Simulation summary

[r²SCAN+rVV10] Dy6MgSc2HfSe11S3 in P2/m: density = 6.66 g/cm³, decomposition energy ΔEd (compound minus competing phases) = 43 meV per atom, DOS at EF = 0.10 per eV per atom
[r2SCAN meta-GGA] Ag4AsPS6 in Cm, monoclinic: density = 4.65 g/cm³, decomposition energy ΔEd (compound minus competing phases) = 26 meV per atom, energy of cohesion = 3.16 eV per atom
[r2SCAN meta-GGA] Ga6Ir4MnGe2 in I4122, tetragonal: density = 11.56 g/cm³, decomposition energy ΔEd (compound minus competing phases) = 125 meV per atom, energy of cohesion = 4.68 eV per atom, DOS at EF = 0.24 per eV per atom
[r²SCAN+rVV10] KCuAl2Te4 in I-4: density = 4.42 g/cm³, decomposition energy ΔEd (compound minus competing phases) = 176 meV per atom, energy of cohesion = 3.32 eV per atom